trigonal Sc3GeS2 [#164], point defect Ta_{Sc} (next to 6 S), 16.7% Ta | WC | density of electronic states g(E) within roughly 0.4 eV on either side of the Fermi level 0.510 states/eV per atom
cubic PdSe2 [#205], point defect Na_{Pd}, 1 in 8 | HSE06 | density of electronic states g(E) within roughly 0.4 eV on either side of the Fermi level 0.418 states/eV per atom
trigonal Ni4Ag3In3 [#164], neutral point defect In_{Ag} (11-fold site), 30-atom cell | HSE12s | density of electronic states g(E) within roughly 0.4 eV on either side of the Fermi level 0.370 states/eV per atom
trigonal TiSn2S6 [#162], point defect Sb_{Sn}, 16.7% Sb | r2SCAN+rVV10 | density of electronic states g(E) within roughly 0.4 eV on either side of the Fermi level 0.168 states/eV per atom
PtPd3Ge2Si2 [P4mm] | vdW-DF-C09 | density of electronic states g(E) within roughly 0.4 eV on either side of the Fermi level 0.276 states/eV per atom
hexagonal Sr5InGa5 [#187], point defect Ca_{Sr} (5-fold site), 1 in 15 | OFR2 | density of electronic states g(E) within roughly 0.4 eV on either side of the Fermi level 0.536 states/eV per atom
rhombohedral Ge9C [#160], point defect Al_{Ge} (site 8 of 9), 1 in 36 | GFN1-xTB (tight binding) | density of electronic states g(E) within roughly 0.4 eV on either side of the Fermi level 0.135 states/eV per atom
Zr5N2 [P-1], neutral Zr vacancy (site 1 of 3), 28-atom cell | r2SCAN+D3(BJ)-ATM | density of electronic states g(E) within roughly 0.4 eV on either side of the Fermi level 0.721 states/eV per atom
trigonal RbTlLiMnH6 [#156] | rev-vdW-DF2 | density of electronic states g(E) within roughly 0.4 eV on either side of the Fermi level 0.261 states/eV per atom | spin polarisation near the Fermi level -98.30 % | largest atomic spin magnetic moment 2.051 μB
V3Al2C [P4132], Cd substituting for Al, 1 in 8 | r²SCAN | density of electronic states g(E) within roughly 0.4 eV on either side of the Fermi level 0.484 states/eV per atom
hexagonal BaCuSn [#187] | LDA | density of electronic states g(E) within roughly 0.4 eV on either side of the Fermi level 0.735 states/eV per atom
trigonal Ba6PtSb2 [#157], point defect In_{Sb}, 1 in 6 | PBEsol | density of electronic states g(E) within roughly 0.4 eV on either side of the Fermi level 0.899 states/eV per atom